DFT results

r²SCAN gives substitutional strontium (SrGe) in diamond-cubic Ge (#227) a distance from the Sr atom to its nearest neighbour, Ge (charge 0) of 2.81 Å, a displacement of the Sr atom from the lattice site (charge 0) of 1.36 Å, a distance from the Sr atom to its nearest neighbour, Ge (charge -1) of 2.82 Å, a displacement of the Sr atom from the lattice site (charge -1) of 1.32 Å, a distance from the Sr atom to its nearest neighbour, Ge (charge -2) of 2.86 Å and a displacement of the Sr atom from the lattice site (charge -2) of 1.26 Å.